Calculated properties

* MoSi3C4 [P3m1], (11-20) surface, 4.6 Å film: r2SCAN+rVV10 density of states N(E) averaged over approximately EF ± 0.2 eV 0.257 states/eV per atom
* Ge3Si3N8 [Imm2], neutral N interstitial, 28-atom cell: revPBE (remark: doubtful) total spin moment per cell 0.500 Bohr magnetons, largest local spin magnetic moment μ_spin 0.282 Bohr magnetons
* ordered In0.5Ga0.5S0.5Se0.5 [Cm], isolated sheet, 1 layer: PBE+D3(BJ) enthalpy of formation -0.52 eV per atom
* ordered InSe0.5S0.5 [P63mc], isolated sheet, 1 layer: PBE+D3(BJ) (remark: doubtful) electron affinity χ 4.54 eV